DFT results

- a-Si<sub>3</sub>N<sub>4</sub> (4.3 NH<sub>2</sub>/nm², 4.3 NH/nm²) vs. a-SiO<sub>2</sub> (4.1 OH/nm²), initial uptake of (1-ethyl-1,4-cyclohexadiene)(ethylbenzene)ruthenium with no inhibitor, gas-phase precursor at a pressure of 10 Pa: transition-state theory on r2SCAN+rVV10 (no better than guessing on published processes) (remark: this method missed its lab check on sticking probabilities; first steps on ideal surfaces, not a film's selectivity; one patch of a glass that a learned potential made; the limits are for a further step that takes 1 s or no time; the reference surface relaxed to a lower form; the slab has a lower form; this approach missed its lab check on selectivity; uptake on Si3N4 is rough; uptake on SiO2 is rough) lower bound of log10 of the Si<sub>3</sub>N<sub>4</sub>-to-SiO<sub>2</sub> uptake-rate ratio at 150 °C -18.1, lower bound of log10 of the Si<sub>3</sub>N<sub>4</sub>-to-SiO<sub>2</sub> uptake-rate ratio at 250 °C -14.5, lower bound of log10 of the Si<sub>3</sub>N<sub>4</sub>-to-SiO<sub>2</sub> uptake-rate ratio at 350 °C -11.8, upper limit of log10 of the uptake rate on Si<sub>3</sub>N<sub>4</sub> over that on SiO<sub>2</sub> at 150 °C -11.5, upper limit of log10 of the uptake rate on Si<sub>3</sub>N<sub>4</sub> over that on SiO<sub>2</sub> at 250 °C -7.3, upper limit of log10 of the uptake rate on Si<sub>3</sub>N<sub>4</sub> over that on SiO<sub>2</sub> at 350 °C -4.2